Calculated properties

Compound & System & Theory & Remark & Result \\
\hline
H/Si(001)-(2×1), H-covered everywhere but the reaction site & reaction Si2H6(g) → Si2H5* + H* (dissociative adsorption) at the two atoms of one dimer (bare Ge and bare Ge), 2.36 nm² cell & RPBE//r²SCAN+rVV10 & r2SCAN+rVV10 missed its lab check on barriers & activation energy from the adsorbed state 0.48 eV; apparent barrier referenced to separated reactants 0.65 eV; reverse reaction barrier 1.70 eV; effective energy barrier (largest climb from any state to any later state on the path) 0.65 eV \\
SiO$_2$(101) surface (α-cristobalite) bearing 4.9 OH/nm² as single silanols & reaction Hf-O-H* + SiCl4 → Hf-O-SiCl3* + HCl (next cycle's ligand exchange; following O-H* + HfCl4 → O-HfCl3* + HCl and then O-HfCl3* + H2O → O-HfCl2(OH)* + HCl and then O-HfCl2(OH)* + H2O → O-HfCl(OH)2* + HCl and then O-HfCl(OH)2* + H2O → O-Hf(OH)3* + HCl; the grafted Hf is bonded to one O and one OH of the surface), 1.63 nm² cell & rev-vdW-DF2//r²SCAN+rVV10 & r2SCAN+rVV10 missed its lab check on barriers & activation barrier from an intermediate 0.94 eV; apparent barrier referenced to separated reactants -0.11 eV; reverse barrier from an intermediate 1.03 eV; overall reaction barrier, maximum energy rise from any state to a subsequent state, including product desorption 0.94 eV \\